MACE-MPA-0 (machine-learned potential) gives Sc2B3N5 (space group I-4m2) a lowest optical phonon at the zone centre (negative if imaginary) of -100.7 cm⁻¹.

PET-OMat-S (machine-learned potential) gives Ti6Ga2P (space group P-62m) a lowest optical phonon at the zone centre (negative if imaginary) of 129.5 cm⁻¹.

MACE-MPA-0 (machine-learned potential) predicts that HfZrGeO6 (space group P3m1) has a lowest optical phonon at the zone centre (negative if imaginary) of -108.7 cm⁻¹.

PET-OMat-S (machine-learned potential) predicts that ordered Ba0.5Sr0.5Si2 (space group P6/mmm) has a lowest optical phonon at the zone centre (negative if imaginary) of -84.43 cm⁻¹.

r2SCAN+D3(BJ) predicts that C10H2F4O2S (space group P-1) (4 GPa) has a lowest optical phonon at the zone centre (negative if imaginary) of 74.60 cm⁻¹.

DFT-PBEsol gives ordered Ge0.5Si0.5O2 (space group C2221) ((010)-plane biaxial strain: +1.5%, cell clamped out of plane) a lowest optical phonon at the zone centre (negative if imaginary) of 57.34 cm⁻¹, a mean electronic relative permittivity of 2.535 and a long-wavelength refractive index (mean over directions) of 1.592.

vdW-DF2 predicts that the potassium silver hydride KAgH3 (space group I4/mmm) has a lowest optical phonon at the zone centre (negative if imaginary) of 64.06 cm⁻¹.

DFT-PBEsol predicts that Fe4PtPdNi2 intermetallic (space group Cmmm) has a lowest optical phonon at the zone centre (negative if imaginary) of 122.8 cm⁻¹.

DFT-PBEsol predicts that Fe2MnNi intermetallic (space group Fm-3m) has a lowest optical phonon at the zone centre (negative if imaginary) of 208.9 cm⁻¹.

DFT-PBEsol predicts that Ir3Co2 intermetallic (space group Cmmm) has a lowest optical phonon at the zone centre (negative if imaginary) of 110.4 cm⁻¹.

SevenNet-0 (machine-learned potential) predicts that the cesium sodium silver fluoride Cs2NaAgF6 (space group Fm-3m) has a lowest optical phonon at the zone centre (negative if imaginary) of 52.65 cm⁻¹.

CHGNet 0.3.0 (machine-learned potential) predicts that Nb2MoO8 (space group Cmm2) has a lowest optical phonon at the zone centre (negative if imaginary) of -116.0 cm⁻¹.

DFT-PBEsol gives Ta2MnPd9 (space group P4/mmm) a lowest optical phonon at the zone centre (negative if imaginary) of 72.92 cm⁻¹.

PET-OMat-S (machine-learned potential) predicts that GdPdAl (space group Pnma) has a lowest optical phonon at the zone centre (negative if imaginary) of 58.37 cm⁻¹.

PET-OMat-S (machine-learned potential) predicts that Mg2Pd2Ga intermetallic (space group Immm) has a lowest optical phonon at the zone centre (negative if imaginary) of 50.67 cm⁻¹.

rVV10 predicts that C3H5N3O4 (space group Cc) (1.5 GPa) has a lowest optical phonon at the zone centre (negative if imaginary) of 62.15 cm⁻¹.

PET-OMat-S (machine-learned potential) predicts that Hf3Ti3GeSi2 (space group P-62m) has a lowest optical phonon at the zone centre (negative if imaginary) of 101.8 cm⁻¹.

DFT-HSE06 gives Y2FePt3Si4 (space group P-4m2) a lowest optical phonon at the zone centre (negative if imaginary) of 78.04 cm⁻¹.

PET-OMat-S (machine-learned potential) predicts that the iron zirconium germanide Fe2ZrGe2 (space group I4/mmm) has a lowest optical phonon at the zone centre (negative if imaginary) of 123.5 cm⁻¹.

DFT-PBEsol gives the chromium nickel antimonide CrNi6Sb (space group P4/mmm) a lowest optical phonon at the zone centre (negative if imaginary) of 119.2 cm⁻¹.

PET-OMat-S (machine-learned potential) gives PdPt3GeSi3 (space group R3m) a lowest optical phonon at the zone centre (negative if imaginary) of -57.55 cm⁻¹.

PET-MAD-S 1.6+D3(BJ) (machine-learned potential) predicts that Zn2Cd3SSe4 (space group Imm2) has a lowest optical phonon at the zone centre (negative if imaginary) of 36.60 cm⁻¹.

MACE-MPA-0+D3(BJ) (machine-learned potential) gives the calcium magnesium lithium phosphide Ca3Mg2Li2P4 (space group P-3m1) a lowest optical phonon at the zone centre (negative if imaginary) of 96.49 cm⁻¹.

PET-OMat-S (machine-learned potential) gives NbAu7 (space group Fm-3m) a lowest optical phonon at the zone centre (negative if imaginary) of 49.55 cm⁻¹.

PET-OMat-S (machine-learned potential) gives CsSnPBr6 (space group P312) a lowest optical phonon at the zone centre (negative if imaginary) of -72.46 cm⁻¹.

PET-MAD-S 1.6 (machine-learned potential) predicts that Ba3Al3CdAu4 intermetallic (space group Cm) has a lowest optical phonon at the zone centre (negative if imaginary) of 39.91 cm⁻¹.

PET-MAD-S 1.6 (machine-learned potential) predicts that the lead mercury tin sulfide PbHg2SnS4 (space group Pmmm) has a lowest optical phonon at the zone centre (negative if imaginary) of -87.25 cm⁻¹.

PET-OMat-S (machine-learned potential) predicts that CsHgAlCl6 (space group P312) has a lowest optical phonon at the zone centre (negative if imaginary) of 36.58 cm⁻¹.

GFN1-xTB (tight binding) gives In8P7Sb (space group P-4m2) a lowest optical phonon at the zone centre (negative if imaginary) of 29.06 cm⁻¹.

PET-OMAD-S+D3(BJ) (machine-learned potential) predicts that La2GeBr2 (space group P-3m1) (remark: doubtful: it relaxed to a cell whose proportions differ from the given one's by over 8%) has a lowest optical phonon at the zone centre (negative if imaginary) of 70.69 cm⁻¹.

DFT-PBEsol gives the francium platinum hydride Fr2PtH4 (space group I4/mmm) a lowest optical phonon at the zone centre (negative if imaginary) of 24.78 cm⁻¹, a mean electronic relative permittivity of 3.203, a long-wavelength refractive index (mean over directions) of 1.790 and a birefringence (extraordinary less ordinary index) of -0.018.

SevenNet-l3i5 (machine-learned potential) gives the titanium molybdenum selenide Ti3MoSe6 (space group R-3) a lowest optical phonon at the zone centre (negative if imaginary) of 77.94 cm⁻¹.